Calculated properties

copper dialuminide (I4/mcm, No. 140), isolated 0.99 nm thick (110) slab, 9-layer slab, Al-terminated on both sides, outermost Al–Al interlayer spacing 1.35 Å before relaxation / DFT-r2SCAN (remark: this method missed its lab check on elements' work functions) / work function: 4.50 eV
acetylacetonate (acac) adlayer on Ru(10-15), 1.69 nm² cell, acac: acetylacetonate / rev-vdW-DF2 / eΦ at an adsorbate coverage of 0.6 per nm²: 4.67 eV / average QTAIM (Bader) charge per adsorbate at 0.6 nm⁻²: -0.77 e / eΦ at an adsorbate coverage of 1.2 per nm²: 4.25 eV / average QTAIM (Bader) charge per adsorbate at 1.2 nm⁻²: -0.74 e / eΦ at an adsorbate coverage of 1.8 per nm²: 4.04 eV / average QTAIM (Bader) charge per adsorbate at 1.8 nm⁻²: -0.79 e
copper (Fm-3m, No. 225), freestanding [100]-oriented nanowire, 0.92 nm in diameter,, 21 atoms per period / DFT-r2SCAN (remark: this method missed its lab check on elements' work functions) / work function: 4.22 eV
initially bare cubic TaN(100), after adsorbing 2.6 Cl per nm², 0.77 nm² cell / RPBE//r2SCAN+rVV10 (remark: the starting surface has a lower form) / work function: 4.74 eV / work function shift with respect to the unmodified surface: 1.80 eV
atomic Cl adlayer on Ni(111), surface cell area 0.85 nm² / rev-vdW-DF2 / eΦ at an adsorbate coverage of 1.2 per nm²: 5.28 eV / average QTAIM (Bader) charge per adsorbate at 1.2 nm⁻²: -0.45 e / eΦ at an adsorbate coverage of 3.5 per nm²: 5.20 eV / average QTAIM (Bader) charge per adsorbate at 3.5 nm⁻²: -0.45 e / eΦ at an adsorbate coverage of 4.7 per nm²: 5.18 eV / average QTAIM (Bader) charge per adsorbate at 4.7 nm⁻²: -0.45 e
1H-TaS2 monolayer, free-standing, with one top-side S point vacancy and one V atom, at its adsorption site for approach from above, sheet supercell of 47 atoms / rev-vdW-DF2 / work function on the adatom side of the sheet: 5.57 eV
NiSi (Pnma), free-standing 3.06 nm thick (001) film, 44 atomic layers, both faces Si-terminated and cut 0.59 Å above the next Ni layer / PBEsol on rescaled r2SCAN geometries (remark: this method missed its lab check on elements' work functions) / work function: 4.55 eV
coherently strained Ru film on bare TiN(100), 3 ML coverage / r2SCAN+rVV10 / work function: 4.37 eV / minimum first-layer–substrate N distance: 2.00 Å / average Bader charge of the first-layer atoms: -0.17 e / magnitude of the Hirshfeld spin population N↑ − N↓ per atom in the top layer: 1.27 Bohr magnetons / top-layer εd relative to EF: -1.37 eV